{"formula": "Bi_6/ML-WS2 (ML = monolayer)", "case": "lowest heaped or upright form", "xc": "r2SCAN+rVV10", "shortest Bi-Bi distance in the cluster [Å]": 3.01, "minimum distance to surface S atoms [Å]": 3.67, "net Bader charge of the cluster [e]": 0.22, "net Hirshfeld spin moment of the cluster [μB]": 0.0, "adhesion energy from a single-point free-cluster reference at the supported geometry (positive if bound) [eV]": 0.98}
{"formula": "3-atom Bi cluster on the bare NiAl(110) surface", "case": "lowest heaped or upright form", "xc": "r2SCAN+rVV10", "shortest Bi-Bi distance in the cluster [Å]": 2.91, "minimum distance to surface Al atoms [Å]": 2.79, "net Bader charge of the cluster [e]": -0.67, "net Hirshfeld spin moment of the cluster [μB]": 0.0, "adhesion energy from a single-point free-cluster reference at the supported geometry (positive if bound) [eV]": 3.11}
{"formula": "2-atom bismuth cluster on the (111) surface of platinum", "case": "lowest flat-lying form", "xc": "r2SCAN+rVV10", "remark": "the program warned about an electronic state", "shortest Bi-Bi distance in the cluster [Å]": 3.83, "minimum distance to surface Pt atoms [Å]": 2.62, "net Bader charge of the cluster [e]": 1.45, "net Hirshfeld spin moment of the cluster [μB]": 0.0, "adhesion energy from a single-point free-cluster reference at the supported geometry (positive if bound) [eV]": 8.15}